DFT results

HSE06-D3(BJ) on r²SCAN+rVV10 geometries run on one HF molecule on free-standing graphene with a six-atom pore (one ring), dissociated and chemisorbed (remark: one such state, which may not be the lowest) finished: largest absolute site moment pointing against the main moment, in its PAW sphere = 0.57 μB, largest per-atom magnetic moment, absolute size within its PAW sphere = 0.58 μB
DD-RSH-CAM run on rhombohedral ordered PbZr0.5Ti0.5O3 (No. 160), cadmium on the titanium site (remark: this charge state isn't settled) finished: d_min(Cd–O), q = +2 = 2.13 Å, Cd dopant offset from the lattice site at q = +2 = 0.12 Å, d_min(Cd–O), q = -2 = 2.15 Å, Cd dopant offset from the lattice site at q = -2 = 0.05 Å
r²SCAN on HSE06 geometries run on hexagonal GaN, manganese on the gallium site next to calcium on the gallium site, charge -1, spin 2, about Cs symmetry, nucleus: Mn with 4 N at 1.87 to 2.04 Å, part of the defect and with the most spin (remark: not checked against measurements) finished: ⁵⁵Mn quadrupole coupling constant CQ = 39.2 MHz
r²SCAN run on hexagonal Ti2AlN (No. 194), sodium on the titanium site (remark: not checked against measurements) finished: solution energy of Na relative to bulk Na and bulk Ti = 3.42 eV
r²SCAN+rVV10 run on bilayer of H-MoSTe (S-Mo-Te from the bottom) on H-MoSTe (Te-Mo-S from the bottom) in AbA BcB stacking, sites lettered from the bottom, anions in capitals (remark: not checked against measurements) finished: bottom-to-top interlayer electron transfer Δn = 2.65 ×10¹² cm⁻²
RPBE//rev-vdW-DF2 run on the reaction Ru(chd)(CO)3* → Ru(CO)3* + chd* on Al-terminated RuAl(100) precovered with 6.2 CH3 per nm², 1.61 nm² cell, chd: 1,3-cyclohexadiene (remark: DFT didn't follow the whole path) finished: transition-state energy relative to the gas-phase reactant = 2.82 eV
r²SCAN run on tetragonal SnO2 (P42/mnm) doped with 5.7×10²⁰ cm⁻³ As (2.08% of the Sn sites), periodic array of neutral dopants, at the undoped r2SCAN lattice (remark: the same calculation in HSE06 missed its lab check) finished: relative shift in the optical (conductivity) effective mass caused by the spin–orbit interaction (undoped host, rigid-band model, matched electron concentration) = 0.0 %
ωB97M-V//r²SCAN+rVV10 run on β-phase PbF2(111), reaction Pb(acac)* + F* + Hacac(g) → Pb(acac)2* + HF(g) at a top Pb atom (originally bonded to 7 F), 1.35 nm² cell (remark: not checked against measurements; a state may be metastable; may include a rearrangement of the surface) finished: reaction energy of the ligand's uptake = 0.15 eV